Task: estimate the TPSS result for La3YC8 (space group Immm) (remark: doubtful: it includes the strain energy of another functional's geometry).
Answer: formation enthalpy -0.37 eV per atom

Q: What does r²SCAN+SOC give for Ti2CrFe (space group Fm-3m) (remark: doubtful)?
A: The near-Fermi-level density of states (DOS, window half-width ≈ 0.2 eV) is 0.854 states/eV per atom, the largest single-site spin moment (m_max) is 2.303 Bohr magnetons and the magnitude of the largest atomic orbital magnetic moment is 0.021 Bohr magnetons.

Task: estimate the HSE06+BSE result for AlNbO4 (space group F-43m).
Answer: lowest direct exciton binding energy 2.869 eV, lowest dipole-allowed exciton energy 4.184 eV and index of refraction n at a wavelength of 589 nm accounting for electron-hole attraction 1.614

Task: estimate the PBEsol+D3(BJ) result for ordered GaTe0.75Se0.25 (space group P3m1) (+1.5% shear strain between [0001] and [11-20]).
Answer: computed smallest valence-to-conduction band gap at the same k-point 0.414 eV

Q: What does DFT (r2SCAN) give for ordered FeSi0.5Ge0.5 (space group P4/mmm)?
A: The near-Fermi-level density of states (DOS, window half-width ≈ 0.2 eV) is 0.145 states/eV per atom, the arithmetic mean of the Voigt and Reuss shear moduli is 87.39 GPa, the Young's modulus (Voigt–Reuss–Hill average) is 233.6 GPa, the second-order elastic constant C11 is 348.4 GPa, the second-order elastic constant C12 is 229.3 GPa and the second-order elastic constant C13 is 135.6 GPa.

Q: What does DFT (r2SCAN) give for ZrPt4Sn (space group F-43m)?
A: The calculated density is 15.57 g cm⁻³, the average nearest-neighbor distance is 2.800 Å, the length of lattice vector a is 7.503 Å and the average Pt-site bond length (6 nearest neighbors) is 2.653 Å.

Q: What does PET-OMAD-S (machine-learned potential) give for MoSi2-type Ti2Pd (space group I4/mmm) (-2.25% uniaxial strain along [100])?
A: The strain energy per atom is 1.688 meV/atom and the uniaxial stress σ (positive in tension) is -1.177 GPa.

Task: estimate the DFT (LDA) result for TiRhGe (space group P-62m) (remark: doubtful: it includes the strain energy of another functional's geometry).
Answer: formation enthalpy -0.80 eV per atom

Task: estimate the DFT (r2SCAN) result for LaYCN2O2 (space group P3m1) (at 10 GPa).
Answer: mean atomic volume 14.2 Å3/atom

Q: What does DFT (PBEsol) give for NbTaAl (space group Imma) (on the lattice of NbWAl) (remark: without LO-TO splitting)?
A: The highest optical phonon frequency at Γ is 537 cm⁻¹.

Task: estimate the optB88-vdW result for ScSbO4 (space group C2/m).
Answer: computed smallest valence-to-conduction band gap at the same k-point 3.402 eV

Task: estimate the hybrid DFT (HSE06) result for BaZnIn3 (space group I-4m2).
Answer: mean atomic volume 28.2 Å3/atom